Computed values

With a mean-field microkinetic model on rev-vdW-DF2 (worse than guessing on published processes), we obtain for thermal atomic layer deposition of NiSi₂ by sequential exposure of the Si-terminated NiSi₂(111) surface to Ni(Me-amd)2 and Si₃H₈ (doses: 10 Pa for 2 s then 100 Pa for 10 s, with 5 s purges, Me-amd: N,N'-dimethylacetamidinate) (remark: this model missed its lab check; growth from the precursor alone may be false; the precursor already loosens a ligand as it lands; the model has no sink for the precursor's carbon, so any that stays limits growth; saturation is unsure, as dense layers rebuild the surface; self-limited growth, with solid Si3N4 favoured; not yet steady) a net per-cycle Ni growth at 200 °C of 0.21 atoms/nm² and a net per-cycle Si growth at 200 °C of 0.42 atoms/nm². Calculations on thermal ALD of Ni2Si on Ni-terminated δ-Ni2Si(100) (axes b < a < c) from Ni(tmeda)Cl2, then Si2H6 (doses: 10 Pa for 2 s then 100 Pa for 10 s, with 5 s purges, tmeda: tetramethylethylenediamine) with a mean-field microkinetic model on r2SCAN+rVV10//rev-vdW-DF2 (worse than guessing on published processes) (remark: this model missed its lab check; growth from the precursor alone may be false; the model has no sink for the precursor's carbon, so any that stays limits growth; some by-products' volatility is assumed; the precursor may be bound too weakly, as this method favours another spin; saturation is unsure, as dense layers rebuild the surface; unlimited, CVD-like growth from an endless supply of gas, off the film's composition, with solid C favoured; the amount may depend on the film's assumed reach) yield a net per-cycle Ni growth at 400 °C of 49 atoms/nm² and a net per-cycle Si growth at 400 °C of 99 atoms/nm². Calculations on thermal ALD of NiSi on Ni/Si-terminated NiSi(111) from Ni(Me-amd)2, then SiH4 (doses: 10 Pa for 2 s then 100 Pa for 10 s, with 5 s purges, Me-amd: N,N'-dimethylacetamidinate) with a mean-field microkinetic model on RPBE//rev-vdW-DF2 (worse than guessing on published processes) (remark: this model missed its lab check; growth from the precursor alone may be false; the precursor already loosens a ligand as it lands; the model has no sink for the precursor's carbon, so any that stays limits growth; saturation is unsure, as dense layers rebuild the surface; no growth of NiSi, with solid C favoured; that may be false, as this functional puts deposition too far uphill; not yet steady) yield a net per-cycle Ni growth at 100 °C of 0.00 atoms/nm² and a net per-cycle Si growth at 100 °C of 0.00 atoms/nm².